Calculated properties

Formula & Symmetry & System & Theory & Work function [eV] \\
\hline
Ti6GeSi2 & P-62m & (10-10) surface, 5.9 Å film & PBEsol & 4.1 \\
MnAl$_{2}$Ge & - & (001) slab, film thickness ~8 Å, plane indexed on the ordered lattice & LDA & 3.9 \\
YbSn$_{3}$(111) & Pm$\bar{3}$m, cubic & t$_{film}$ = 10.7 Å & PBEsol & 3.9 \\
Ag$_{4}$Zn$_{5}$ & - & (100) slab, around 8 Å thick, {110} surface in the parent cubic setting, substitutional Mg on the outermost Ag sites & optPBE-vdW & 3.8 \\